Computed values

clean Mo(110), reaction Hf(MeCp)2Me2 → Hf(MeCp)2Me* + Me* (Hf(MeCp)2Me2 = dimethylbis(methylcyclopentadienyl)hafnium), 10 Pa gas pressure, 1.12 nm² cell
functional: transition-state theory on optB88-vdW//r2SCAN+rVV10
remark: r2SCAN+rVV10 missed its lab check on sticking probabilities; from a constrained structure, not a true saddle; the adsorbed molecule has a nearly broken bond; with estimated vibrations
log10[k(250 °C)/s⁻¹] for the adsorbed precursor state reacting: 7.8

β-Si3N4(0001) surface with 6.0 Cl atoms and 6.0 NH groups per nm², reaction N-H* + RuCp2 → N-Ru(C5H5)* + CpH (RuCp2 = bis(cyclopentadienyl)ruthenium), in-plane cell area 1.50 nm²
functional: ωB97M-V//r2SCAN+rVV10
remark: r2SCAN+rVV10 missed its lab check on barriers; a higher saddle may lie on the way
activation barrier relative to the adsorbed state: 5.27 eV
ΔE_TS (vs. separated reactants): 4.75 eV

clean Ta(110), reaction Hf(NMe2)4 → HfC6H18N3* + C2H5N* + H* (in which further bonds part too; Hf(NMe2)4 = tetrakis(dimethylamido)hafnium), 10 Pa gas pressure, 1.23 nm² cell
functional: transition-state theory on r2SCAN+rVV10
remark: this method missed its lab check on sticking probabilities; with estimated vibrations
log10 A (s⁻¹), reaction from the adsorbed state, 250 °C: 12.4
log10[k(250 °C)/s⁻¹] for the adsorbed precursor state reacting: 8.2

amorphous HfO2 with 6.7 OH per nm², reaction O-[C3H9Si]* + ZnEt2 → O-ZnEt* + [C3H9Si]Et (ZnEt2 = diethylzinc) at a full inhibitor layer of (dimethylamino)trimethylsilane (bound by SiMe3(NMe2) + H* → SiC3H9* + C2H7N; 2.5 per nm²), less one molecule per cell,, 1.19 nm² cell
functional: HSE06-D3(BJ)//r2SCAN+rVV10
remark: not checked against measurements; one patch of a glass that a learned potential made
ΔE_TS (vs. separated reactants): 1.06 eV
activation barrier relative to the adsorbed state: 2.18 eV
reaction energy from the separated reactants to the adsorbed products: -0.41 eV
E(separated products) − E(separated reactants): 0.11 eV

(0001)-oriented wurtzite ZnO with a hydroxyl-terminated surface carrying 5.6 bridged OH groups/nm², reaction O-[C3H9Si]* + Hf(NMe2)4 → O-Hf(NMe2)3* + [C3H9Si]NMe2 (Hf(NMe2)4 = tetrakis(dimethylamido)hafnium) at a full inhibitor layer of (dimethylamino)trimethylsilane (bound by SiMe3(NMe2) + H* → SiC3H9* + C2H7N; 2.8 per nm²), in-plane cell area 1.44 nm²
functional: HSE06-D3(BJ)//r2SCAN+rVV10
remark: not checked against measurements; a higher saddle may lie on the way; from a constrained structure, not a true saddle; the polar slab has an unscreened field
ΔE_TS (vs. separated reactants): 2.51 eV
activation barrier relative to the adsorbed state: 3.12 eV

hydroxylated m-ZrO2(-111) with 4.5 bridging OH/nm², reaction Zr(NMe2)4 → Zr(NMe2)3* + NMe2* (Zr(NMe2)4 = tetrakis(dimethylamido)zirconium) at a full inhibitor layer of butanethiol (bound by BuSH + OH* → C4H9S* + H2O; 3.0 per nm²), less one molecule per cell,, in-plane cell area 1.33 nm²
functional: HSE06-D3(BJ)//r2SCAN+rVV10
remark: not checked against measurements; in the adsorbed product the ligand only bridges to the surface
reaction energy from the separated reactants to the adsorbed products: -2.11 eV

a-MoO3 with 4.1 OH/nm² (Mo native oxide model), reaction [C2H5O]* + HfCl4 → Cl* + [C2H5O]HfCl3 at a full inhibitor layer of ethanol (bound by EtOH + OH* → C2H5O* + H2O; 3.4 per nm²), 10 Pa gas pressure, 1.46 nm² cell
functional: transition-state theory on ωB97M-V//r2SCAN+rVV10
remark: not checked against measurements; from a constrained structure, not a true saddle; its electronic state is in doubt; one patch of a glass that a learned potential made; with estimated vibrations
log10 of net reaction events per site per second at 150 °C, disregarding competing reactions: 1.2
log10 of net reaction events per site per second at 250 °C, disregarding competing reactions: 3.8
log10 of net reaction events per site per second at 350 °C, disregarding competing reactions: 3.7

clean Cu(111), reaction HfCl4 → HfCl3* + Cl* at a full inhibitor layer of isopropanol (bound by iPrOH → C3H7O* + ½ H2; 3.4 per nm²), less one molecule per cell,, in-plane cell area 1.48 nm²
functional: r2SCAN+rVV10
net Bader charge of the reacting Cu atom at the TS: 0.08 e
net Bader charge of the reacting Hf atom at the TS: 2.17 e
net Bader charge of the reacting Cl atom at the TS: -0.59 e

clean Ru(0001), reaction TiBr4 → TiBr3* + Br* at a full inhibitor layer of aniline (bound by aniline → C6H6N* + ½ H2; 1.9 per nm²), 10 Pa gas pressure, 1.57 nm² cell
functional: transition-state theory on r2SCAN+rVV10
remark: not checked against measurements; from a constrained structure, not a true saddle; with estimated vibrations
log10(k_rev/s⁻¹) at 400 °C: 11.4
log10 of the reactive uptake coefficient at 400 °C: 0.0

amorphous SiO2 with 4.1×10¹⁴ OH/cm², reaction [C6H5O]* + MoCl5 → Cl* + [C6H5O]MoCl4 at a full inhibitor layer of phenol (bound by phenol + OH* → C6H5O* + H2O; 4.1 per nm²), 10 Pa gas pressure, 1.45 nm² cell
functional: transition-state theory on optB88-vdW//r2SCAN+rVV10
remark: not checked against measurements; one patch of a glass that a learned potential made; the slab has a lower form; with estimated vibrations
log10 of net reaction events per site per second at 250 °C, disregarding competing reactions: -19.4
log10 of net reaction events per site per second at 400 °C, disregarding competing reactions: -15.2
log10 of net reaction events per site per second at 550 °C, disregarding competing reactions: -12.5

bare W(110), reaction MoOF4 → MoOF4* (between the inhibitors) at a full inhibitor layer of butanethiol (bound by BuSH → C4H9S* + ½ H2; 6.1 per nm²), less one molecule per cell,, 1.48 nm² cell, gas at 10 Pa
functional: transition-state theory on rev-vdW-DF2//r2SCAN+rVV10
remark: not checked against measurements; from a constrained structure, not a true saddle; the adsorbed precursor is ionized, so this holds only at about one per cell; the reference layer relaxed to a lower form; the top may be a constrained point on the way into the layer; with estimated vibrations
log10 of net reaction events per site per second at 250 °C, disregarding competing reactions: 4.2
log10 of net reaction events per site per second at 400 °C, disregarding competing reactions: 3.1
log10 of net reaction events per site per second at 550 °C, disregarding competing reactions: 0.1

amorphous TiO2 with 4.1 OH per nm², carrying the product of O-H* + Mo(NtBu)2(NMe2)2 → O-Mo(NtBu)2(NMe2)* + HNMe2, reaction Mo(NtBu)2(NMe2)* + H2 → MoH(NtBu)2* + HNMe2 (with further changes of bonds), 1.46 nm² cell, gas at 10 Pa
functional: transition-state theory on HSE06-D3(BJ)//r2SCAN+rVV10
remark: not checked against measurements; one patch of a glass that a learned potential made; other bonds change too; the precursor's own reaction is doubtful
Arrhenius activation energy for reaction from the adsorbed state (250 °C): 0.30 eV
log10[k(250 °C)/s⁻¹] for the adsorbed precursor state reacting: 8.3
log10(k_rev/s⁻¹) at 250 °C: 1.5
activation energy from the local Arrhenius slope for gaseous product desorption at 250 °C: 0.92 eV
common logarithm of k_des in s⁻¹ for the volatile product at 250 °C: 8.5
log10 of the reactive uptake coefficient at 250 °C: -5.3

a-Si2N2O surface with 1.7 NH2 nm⁻², 3.4 OH nm⁻² and 3.4 NH nm⁻², reaction O-H* + Hf(MeCp)2Me(OMe) → O-Hf(MeCp)2(OMe)* + CH4 (Hf(MeCp)2Me(OMe) = methoxo(methyl)bis(methylcyclopentadienyl)hafnium), in-plane cell area 1.18 nm²
functional: r2SCAN+rVV10
remark: this method missed its lab check on barriers; its edge-sharing tetrahedra may be unusually reactive; one patch of a glass that a learned potential made; the slab has a lower form
activation barrier relative to the adsorbed state: 0.89 eV
ΔE_TS (vs. separated reactants): -0.25 eV

Si0.5Ge0.5(100)-(2×1) slab with one H adsorbed on each atom of the surface dimers, reaction Si-H* + Hf(NMe2)4 → Si-NMe2* + HfH(NMe2)3 (Hf(NMe2)4 = tetrakis(dimethylamido)hafnium), in-plane cell area 1.22 nm²
functional: r2SCAN+rVV10
remark: not checked against measurements; one random arrangement of the alloy
reaction energy from the separated reactants to the adsorbed products: -0.07 eV
byproduct desorption energy, E_des: 0.45 eV

TiN(100) (clean surface), reaction [C2H6N]* + RuCpEt(CO)2 → [C2H6N]Ru(C5H5)Et(CO)* + CO (RuCpEt(CO)2 = dicarbonyl(cyclopentadienyl)(ethyl)ruthenium) at a full inhibitor layer of bis(dimethylamino)dimethylsilane (bound by SiMe2(NMe2)2 → SiC4H12N* + C2H6N*; 1.1 per nm²), 10 Pa gas pressure, 1.78 nm² cell
functional: transition-state theory on r2SCAN+rVV10
remark: not checked against measurements; an unconfirmed saddle; its electronic state is in doubt; with estimated vibrations
log10 of net reaction events per site per second at 150 °C, disregarding competing reactions: -21.7
log10 of net reaction events per site per second at 250 °C, disregarding competing reactions: -18.0
log10 of net reaction events per site per second at 350 °C, disregarding competing reactions: -15.4

OH-terminated disordered RuO2 layer on Ru(0001) at 3.8 OH/nm², modelling native ruthenium oxide, bis(ethylcyclopentadienyl)ruthenium adsorbed on a full inhibitor layer of acetylacetone (enol) (bound by Hacac + OH* → C5H7O2* + H2O; 2.5 per nm²), in-plane cell area 1.57 nm²
functional: r2SCAN+rVV10
remark: one patch of a glass that a learned potential made
shortest adsorbate–surface H–O distance (H of the adsorbate, O of the surface): 2.35 Å
vertical position of the precursor's Ru atom relative to the topmost non-hydrogen atom of the unperturbed layer, positive above: -0.5 Å
total Bader charge of the adsorbed molecule: 0.08 e

AlN(0001), with NH2 on three in four of the top Al atoms and NH3 on the rest, carrying the product of Ru(chd)(CO)3 → Ru(chd)(CO)2* + CO, reaction Ru(chd)(CO)2* + H2 → Ru(chd)(CO)2(H2) (which leaves the surface), 10 Pa gas pressure, 1.00 nm² cell
functional: transition-state theory on r2SCAN+rVV10
remark: not checked against measurements; a barrierless path may exist; the polar slab has an unscreened field; the surface rearranged as it relaxed
log10 of net reaction events per site per second at 150 °C, disregarding competing reactions: 2.4
log10 of net reaction events per site per second at 250 °C, disregarding competing reactions: 2.9
log10 of net reaction events per site per second at 350 °C, disregarding competing reactions: 3.2
log10 of net reaction events per site per second at 450 °C, disregarding competing reactions: 3.5

amorphous Al2O3 with 7.2×10¹⁴ OH/cm², reaction SiMe2Cl2 → SiMe2Cl* + Cl* (with one of the surface's OH pulled off it and onto the Si in the product's settled form, so that the unit has no bond to the surface; SiMe2Cl2 = dichlorodimethylsilane), 10 Pa gas pressure, 1.11 nm² cell
functional: transition-state theory on ωB97M-V//r2SCAN+rVV10
remark: r2SCAN+rVV10 missed its lab check on sticking probabilities; a lower path may exist; a product has no bond to the surface, and might desorb; one patch of a glass that a learned potential made; the product can fall back, so it assumes a further step that takes 1 s; the slab has a lower form; with estimated vibrations
log10 of net reaction events per site per second at 150 °C, disregarding competing reactions: -4.9
log10 of net reaction events per site per second at 250 °C, disregarding competing reactions: -4.1
log10 of net reaction events per site per second at 350 °C, disregarding competing reactions: -3.6
log10 of net reaction events per site per second at 450 °C, disregarding competing reactions: -4.0

clean Co(0001), H2 adsorbed on a full inhibitor layer of 3-hexyne (bound by hexyne → C6H9* + ½ H2; 3.4 per nm²), in-plane cell area 1.47 nm²
functional: transition-state theory on rev-vdW-DF2//r2SCAN+rVV10
remark: r2SCAN+rVV10 missed its lab check on layers' densities and losses
base-10 logarithm of the rate constant for desorption of the intact molecule in s⁻¹ at 150 °C: 12.3
base-10 logarithm of the rate constant for desorption of the intact molecule in s⁻¹ at 250 °C: 12.2
base-10 logarithm of the rate constant for desorption of the intact molecule in s⁻¹ at 350 °C: 12.2
base-10 logarithm of the rate constant for desorption of the intact molecule in s⁻¹ at 450 °C: 12.1

bare β-Mo2N(001), reaction Hf(NMe2)4 → C8H23HfN4* + H* (by C-H scission, on the surface's metal atoms; Hf(NMe2)4 = tetrakis(dimethylamido)hafnium), 10 Pa gas pressure, 1.44 nm² cell
functional: transition-state theory on optB88-vdW//r2SCAN+rVV10
remark: r2SCAN+rVV10 missed its lab check on sticking probabilities; assumes that the H is carried off; its electronic state is in doubt; r2SCAN+rVV10's magnetism here may be an artefact; the slab has a lower form
log10 of net reaction events per site per second at 150 °C, disregarding competing reactions: 4.1
log10 of net reaction events per site per second at 250 °C, disregarding competing reactions: 4.1
log10 of net reaction events per site per second at 350 °C, disregarding competing reactions: 4.0
log10 of net reaction events per site per second at 450 °C, disregarding competing reactions: 4.0

Cu2O(100) model of the Cu native oxide, with 5.6 bridging OH sites per nm², reaction HfCl4 → HfCl4* (between the inhibitors) at a full inhibitor layer of 3-hexyne (bound by hexyne + H* → C6H11*; 2.8 per nm²), 10 Pa gas pressure, 1.43 nm² cell
functional: transition-state theory on HSE06-D3(BJ)//r2SCAN+rVV10
remark: not checked against measurements; a lower path may exist; from a constrained structure, not a true saddle; the top may be a constrained point on the way into the layer; with estimated vibrations
log10[k(250 °C)/s⁻¹] for the adsorbed precursor state reacting: 0.4